DFT-HSE06 run on BaAgF₃ (space group #221) finished: theoretical smallest valence-to-conduction band gap at the same k-point = 3.653 eV
DFT-HSE06 run on IrKSe₂ (space group #166) finished: theoretical smallest valence-to-conduction band gap at the same k-point = 2.150 eV, hole conductivity effective mass (directional harmonic mean) = 0.897 m_0